DFT results

Q: What does r2SCAN+rVV10 give for the P21/c monoclinic phase of ZrO2 with Ni dopants at 3.12% of cation sites and charge-neutralizing O vacancies at 1.56% of sites (zero stress, one Zr31NiO63 special quasirandom structure (SQS))?
A: The mass per unit volume is 5.765 g cm⁻³ and the effective polar phonon frequency is 348 cm⁻¹.

Task: estimate the PBE0-D3(BJ)/SMD//B3LYP-D4 with no outer waters result for the aqueous conversion of [Mn(SO4)(H2O)5] (octahedral, sextet, ligand bound by 1 sulfuryl O) to [Mn(SO4)(H2O)4] (trigonal bipyramidal, sextet, ligand bound by 1 sulfuryl O) (balanced by liquid water; ligand, in any protonation state: sulfate) (remark: not checked against measurements).
Answer: ΔG°(25 °C) 13.1 kJ/mol

Task: estimate the hybrid DFT (HSE06) result for an oxygen divacancy (Va_O–Va_O) in hexagonal GeO2 (charge +1, spin 1/2, about C1 symmetry, nucleus: Ge with 4 O at 1.70 to 1.92 Å, part of the defect, 4.74 Å from the atom with the most spin) (remark: this charge is never the stable one; the isotropic part lacks core polarization).
Answer: isotropic hyperfine coupling A_iso of the ⁷³Ge nucleus 0.03 MHz and ⁷³Ge anisotropic hf coupling A_aniso (A∥ = A_iso + 2A_aniso) -0.03 MHz

Task: estimate the ωB97M-V//ωB97X-D3(BJ) result for the electron-induced ion-pair dissociation of gaseous BH2(AsH3) into AsH3⁺ and BH2⁻ (remark: not checked against measurements; a ground state's spin is unsure; the neutral has a lower form).
Answer: 0 K thermochemical threshold energy 10.48 eV

Q: What does DFT (r2SCAN) give for Mg-Ti co-doped h-BN-like AlN (12.5% Mg, 12.5% Ti of cation sites), constrained to be planar (zero stress, one Al36Mg6Ti6N48 special quasirandom structure (SQS)) (remark: not checked against measurements)?
A: The ΔE relative to wurtzite is 107.0 meV per formula unit.

Task: estimate the r2SCAN with semicore states result for a Ga atom (bonded to 4 O at 1.86 to 1.90 Å) in amorphous In-Ga-Zn oxide (In:Ga:Zn = 1:3:2) (defect-free, quenched sample 2) (remark: such values missed their lab check; a learned potential made the glass).
Answer: ⁷¹Ga quadrupole coupling constant (C_Q) -19.0 MHz

Task: estimate the scalar-relativistic r2SCAN result for an isolated pair of neutral Sr and Au atoms (lowest electronic state found).
Answer: excitation energy from the lowest to the next electron configuration found at 1.4 Å 0.35 eV, excitation energy from the lowest to the next electron configuration found at 1.5 Å 0.15 eV, excitation energy from the lowest to the next electron configuration found at 1.6 Å 0.06 eV, excitation energy from the lowest to the next electron configuration found at 1.8 Å 0.46 eV and excitation energy from the lowest to the next electron configuration found at 2 Å 0.81 eV

Q: What does ωB97M-V/SMD//B3LYP-D4 give for acid hydrolysis of the Si–N bond in the SiCN cluster model Si(NH2)3-NHCH3 by aqueous H3O⁺ (plus 3 explicit H2O, etchant conc. 1 M, proceeding associatively on a path other than the lowest found) (remark: this method missed its lab check; ωB97M-V's Si-N barriers are far below those from measured etch rates)?
A: The ΔG‡(25 °C, largest rise from reactants or any earlier minimum) is 34.8 kJ/mol.

Task: estimate the DFT (r2SCAN) result for Ti-doped polar orthorhombic HfO2 (Pca2₁) with Ti on 6.25% of cation sites (Hf30Ti2O64 SQS (one configuration), (111) film strained biaxially by -1%, collective polarization reversal, o-t-o path) (remark: not checked against measurements; the tetragonal structure is distorted).
Answer: barrier height for polarization switching 68.2 meV per formula unit, relative energy of the reversed state (initial state = 0, dopants not redistributed) 0.1 meV per formula unit and ferroelectric polarization Ps along c, half of the total reversal 2P_s 54.1 μC/cm2

Task: estimate the r2SCAN+rVV10 result for the enol form of acetylacetone adsorbed on the clean AlN(10-10) surface (not dissociated, surface concentration 1.08E14 cm-2) (remark: at best metastable, as a reacted form is lower in r2SCAN+rVV10).
Answer: shortest bond from adsorbate O to surface Al 1.76 Å, shortest bond from adsorbate C to surface N 1.46 Å, largest adsorption-induced change in C-O bond length 0.262 Å, maximum change in C–C bond length upon adsorption 0.127 Å and largest adsorption-induced change in O-H bond length -0.071 Å

Q: What does r2SCAN ΔSCF give for an O atom (neighbours Ga at 1.89 Å (which has 3 O), Zn at 1.93 Å (4 O), In at 2.11 Å (5 O); 3.18 Å from the defect) at an O vacancy (charge 0; the missing O was bonded to 2 In, 1 Ga and 1 Zn; nearest metals Zn at 1.7 Å, Ga at 1.7 Å, In at 2.6 Å, In at 3.0 Å and In at 3.7 Å) in amorphous In-Ga-Zn oxide (In:Ga:Zn = 3:2:1) (remark: not checked against measurements; a learned potential made the glass)?
A: The ΔEB(O 1s) with respect to the pristine-film O average is -0.57 eV.

Q: What does r2SCAN+rVV10 give for tetragonal (P42/nmc) ZrO2 with Sr on 6.25% of the cation sites and compensating vacancies on 3.12% of the O sites (clamped to the polar phase's (001) plane at 0% biaxial strain, in its own lowest orientation, one quasi-random Zr30Sr2O62 cell) (remark: the tetragonal cell is distorted, and is tetragonal only on average)?
A: The volume per cation is 34.38 Å3 and the average in-plane stress (positive = tensile, negative = compressive) is 0.8 GPa.

Q: What does rev-vdW-DF2 give for CH2OH* → HCHO* + H* on Ir(111)?
A: The O-H bond length in the transition state (breaking bond) is 1.43 Å, the magnitude of the imaginary frequency at the transition state in the rigid-slab approximation is 1034 cm⁻¹, the net adsorbate charge at the transition state from Bader analysis is -0.23 e and the zero-point energy correction to the forward activation energy is -0.19 eV.

Task: estimate the r2SCAN+rVV10//rev-vdW-DF2 result for the reaction SiH3Cl* → SiH2Cl* + H* on Si-terminated PtSi(011) (axes b < a < c) (remark: not checked against measurements).
Answer: reaction energy E_rxn, non-interacting separate adsorbates -1.59 eV

Q: What does hybrid DFT (HSE06) give for Re on In's site in ZnInGaO4 (R3m) (remark: spin-orbit coupling matters here, and is left out; less sure for a partly filled d or f shell; the host's gap may be too narrow)?
A: The (+4/+3) defect level above the top of the valence band is 0.43 eV, the (+4/+3) defect level below the bottom of the conduction band is 2.61 eV, the (+3/+2) defect level above the top of the valence band is 0.97 eV, the (+3/+2) defect level below the bottom of the conduction band is 2.07 eV, the (+2/+1) defect level above the top of the valence band is 1.49 eV and the (+2/+1) defect level below the bottom of the conduction band is 1.55 eV.

Q: What does LAK + defect scattering theory give for a Ti self-interstitial (Ti_i) in TiSi2 (Fddd) (cell axes in order of increasing length a, b, c) (remark: not checked against measurements; a host atom left its site as it relaxed)?
A: The average residual resistivity per at.% over crystal directions, dilute limit is 23.4 μΩ cm per at.%.